Calculated properties

| formula | space group | method | result |
|---|---|---|---|
| La<sub>2</sub>Mg<sub>3</sub>SiP<sub>6</sub> | #62 | DFT-r2SCAN | hole effective mass along the c axis 0.75 m0; m*<sub>h</sub>,b 1.1 m0; a-axis hole effective mass 3.5 m0 |
| Sc5BiSb4 | Immm | r²SCAN+rVV10 | stiffness matrix element C<sub>44</sub> 28.1 GPa; stiffness matrix element C<sub>55</sub> 69.7 GPa; stiffness matrix element C<sub>66</sub> 28.3 GPa |
| EuCuCmTe<sub>3</sub> | #63 | r²SCAN+rVV10 | magnitude of C<sub>Q</sub>(Cu) 3.77 MHz; max. NQR freq. (Cu) 2.17 MHz |
| ScHf<sub>3</sub>Zr<sub>6</sub> | #12 | DFT-r2SCAN | Sc 3d orbital occupancy per atom 1.7; Sc 3d-band center vs. E<sub>F</sub> (occupied states) -1.15 eV; Hf 5d orbital occupancy per atom 3.1; Hf 5d-band center vs. E<sub>F</sub> (occupied states) -1.44 eV; Zr 4d orbital occupancy per atom 3.1; Zr 4d-band center vs. E<sub>F</sub> (occupied states) -1.42 eV |